DFT results

In at an Ni site in a-Ni₅₅W₄₅, averaged over the different sites by RPBE on r2SCAN geometries (remark: not checked against measurements; a learned potential made the glass) => E_sub (vs. bulk In and bulk Ni) 1.44 eV
amorphous ternary oxide containing indium and zinc in a mole ratio of 1 to 1, Zn atom (bonded to 4 O; 3.82 Å from the defect) at an O vacancy (charge 0; the missing O was bonded to 4 In; nearest metals In at 1.4 Å, In at 2.0 Å, In at 2.4 Å, In at 2.5 Å and Zn at 3.3 Å) by LAK on r2SCAN geometries (remark: such values missed their lab check; a learned potential made the glass) => ⁶⁷Zn NMR quadrupolar coupling parameter C_Q -17.9 MHz
Co(CH₂CHCH₂)(CO)₃(ads) → Co(CO)₃(ads) + CH₂CHCH₂(ads) on CoSi₂(111) (Si termination, Cl precoverage 8.1 nm⁻²), 1.49 nm² surface supercell by r2SCAN+rVV10//rev-vdW-DF2 (remark: the same calculation in rev-vdW-DF2 missed its lab check on clean surfaces' barriers; the surface itself rearranges; a lower path may have been missed) => intrinsic activation energy of the surface step, from the adsorbed reactant 2.10 eV, apparent activation energy relative to the gas-phase reactant 1.62 eV
surface-hydroxylated m-HfO₂(1̄11) (2.3 OH_t and 2.3 OH_br per nm²), O atom (in C8H10O2Ru; bonded to C) of the adsorbed product of the step Ru(dmbd)(CO)3 → Ru(dmbd)(CO)2* + CO (dmbd = 2,3-dimethylbutadiene), adsorbed at an areal density of 0.76/nm² by r2SCAN on r2SCAN+rVV10 geometries (remark: the product may have lower forms) => ground-state q_Bader(O) -1.16 e, Q_Bader of O (final state, incl. core-hole charge) -0.69 e, adsorbate's uptake of Bader electrons in response to core ionisation (overstates the charge transfer) 0.13
Ir(C2H4)2(acac) adsorbed on Ir(211) precovered with 5.5 H per nm², 1.82 nm² cell, acac: acetylacetonate by r2SCAN+rVV10//rev-vdW-DF2 (remark: the same calculation in rev-vdW-DF2 missed its lab check on clean surfaces; it may split as it lands) => E_ads − E_ads(clean surface), positive if weaker 1.30 eV
(100) surface of aluminum, initially bare, with 6.3 oxygen atoms added per square nanometer, recoil ejection of O from the surface, PKA: outermost O with 3 O–Al bonds to the surface, E_PKA = 11.14 eV, direction: outward normal, cell: 1.27 nm², temperature: 0 K, one trajectory by r2SCAN molecular dynamics => potential energy change ΔV at 53.33 fs along the trajectory 9.02 eV, potential energy change ΔV at 66.39 fs along the trajectory 9.14 eV
amorphous ternary oxide containing gallium and zinc in a mole ratio of 2 to 1, O atom (bonded to 2 Ga and 2 Zn at 1.86 to 2.16 Å), pristine structure from quench run 3 by LAK on r2SCAN geometries (remark: such values missed their lab check; a learned potential made the glass) => ¹⁷O quadrupole coupling C_Q (eQV_zz/h) 2.83 MHz
Cu in Fm-3m, Br migration by the interstitial mechanism, on the way Br takes a site of Cu and pushes that atom out by RPBE on rescaled r2SCAN geometries (remark: not checked against measurements; the small cell strains the interstitial, raising its energy; the small cell strains the saddle, raising its energy; one hop wasn't confirmed by a DFT saddle, so a barrier may be higher) => classical energy barrier to three-dimensional migration (no ZPE) 0.29 eV, 3D diffusion barrier with r2SCAN zero-point correction 0.26 eV
reaction MoO2Cl2(g) + 5 SiH2I2(g) → MoSi2(s) + SiCl2(g) + 2 SiO(g) + 5/2 H2(g) + 5 HI(g) + 5 I(g) by ωB97M-V with measured sublimation enthalpies and rev-vdW-DF2's formation energy of the solid (remark: this method missed its lab check) => reaction enthalpy ΔH at T = 298 K 11.05 eV
silanol-terminated SiO₂(101) in the α-cristobalite structure, α_OH = 4.9 OH/nm² (single silanols only), reaction O-SiHMe2* + O3 → O-SiMe2(OOOH)* (oxidant's insertion; following O-H* + SiH2Me2 → O-SiHMe2* + H2; the grafted Si is bonded to one O of the surface), surface cell area 1.63 nm² by HSE06-D3(BJ)//r2SCAN+rVV10 (remark: not checked against measurements) => E_ads of the unreacted molecule (negative = bound) -0.26 eV, E(product) − E(separated reactants) -3.86 eV, E_rxn at the most stable site found (product vs. separated reactants) -4.05 eV
the reaction Ru(acac)2(CO)2* → Ru(CH3C(O)CHC(CH2)O)(acac)(CO)2* + H* on Ru(10-15) precovered with 5.9 Al per nm², 1.69 nm² cell, acac: acetylacetonate by rev-vdW-DF2 (remark: this method missed its lab check on clean surfaces' barriers; the clean surface was searched harder than the layer; the clean surface's value is doubtful; it binds differently on the clean surface) => ΔE_a,app (covered − clean), with gas-phase reference states -0.85 eV
a bilayer of α-In2Se3-type In2Te3 (fourfold side down) on α-In2Se3-type In2Te3 (fourfold side up) in AcBbA BcCaB stacking, sites lettered from the bottom, anions in capitals by HSE06 on r2SCAN+rVV10 geometries (remark: not checked against measurements; a layer's own planes slip at some shifts, so it may keep its form only by symmetry) => VBM vs. upper vacuum level (at 0.29 of Γ→M) -5.967 eV, projected weight of the highest-energy valence band state on layer 1 from the bottom 2 %, projected weight of the highest-energy valence band state on layer 2 from the bottom 98 %, vacuum-aligned CBM at the Gamma point (top-side vacuum reference) -4.919 eV, share of the CBM partial charge density in layer 1 from the bottom 50 %, share of the CBM partial charge density in layer 2 from the bottom 50 %